DFT results

GeSi₃ [P4̄m2], gold in an interstitial position, chemically ordered alloy by r2SCAN (remark: may be far off, from a poor partition) -> Bader charge on Au for defect charge state q = +1 -0.80 e, Bader charge on Au for defect charge state q = 0 -0.69 e, Bader charge on Au for defect charge state q = -1 -1.21 e
Ge, gold in an interstitial position by r2SCAN -> Bader charge on Au for defect charge state q = +1 -0.44 e
β-Ga2O3 [C2/m], Au on Ga's site, on the 4i site with 6 O neighbours at a mean 2.00 Å by r2SCAN (remark: this charge state isn't settled) -> Bader charge on Au for defect charge state q = 0 1.26 e